According to HSE06 on r2SCAN+rVV10 geometries, a 5-layer stack of WS2 in AbA BcB AbA BaB CbC stacking (registry given bottom first, anions in caps) (remark: not checked against measurements) has a ΔV (electrostatic potential averaged over atomic sites, layer 2 − layer 1, counted from the bottom) of -41.4 mV, a ΔV (electrostatic potential averaged over atomic sites, layer 3 − layer 2, counted from the bottom) of 48.7 mV, a ΔV (electrostatic potential averaged over atomic sites, layer 4 − layer 3, counted from the bottom) of 0.2 mV and a ΔV (electrostatic potential averaged over atomic sites, layer 5 − layer 4, counted from the bottom) of 42.0 mV.
According to optB86b-vdW, a 4-layer stack of WSe2 in AbA BcB AbA BaB stacking (sites lettered from the bottom, anions in capitals) (remark: not checked against measurements) has a ΔV (electrostatic potential averaged over atomic sites, layer 2 − layer 1, counted from the bottom) of -39.2 mV, a ΔV (electrostatic potential averaged over atomic sites, layer 3 − layer 2, counted from the bottom) of 48.0 mV and a ΔV (electrostatic potential averaged over atomic sites, layer 4 − layer 3, counted from the bottom) of -8.2 mV.
According to HSE06 on r2SCAN+rVV10 geometries, a 5-layer stack of BN in Ab Bc Ca Bc Ca stacking (registry given bottom first, anions in caps) (remark: not checked against measurements) has a ΔV (electrostatic potential averaged over atomic sites, layer 2 − layer 1, counted from the bottom) of 133.7 mV, a ΔV (electrostatic potential averaged over atomic sites, layer 3 − layer 2, counted from the bottom) of 114.9 mV, a ΔV (electrostatic potential averaged over atomic sites, layer 4 − layer 3, counted from the bottom) of -111.6 mV and a ΔV (electrostatic potential averaged over atomic sites, layer 5 − layer 4, counted from the bottom) of 88.1 mV.
According to r2SCAN+rVV10, 4L MoS2 (AbA/BcB/CbC/BaB) (registry given bottom first, anions in caps) (remark: not checked against measurements) has a ΔV (electrostatic potential averaged over atomic sites, layer 2 − layer 1, counted from the bottom) of -47.2 mV, an interlayer electron transfer from layer 1 up to layer 2 of 1.69 ×10¹² cm⁻², a ΔV (electrostatic potential averaged over atomic sites, layer 3 − layer 2, counted from the bottom) of -0.9 mV, an interlayer electron transfer from layer 2 up to layer 3 of -0.05 ×10¹² cm⁻², a ΔV (electrostatic potential averaged over atomic sites, layer 4 − layer 3, counted from the bottom) of -61.7 mV and an interlayer electron transfer from layer 3 up to layer 4 of 1.79 ×10¹² cm⁻².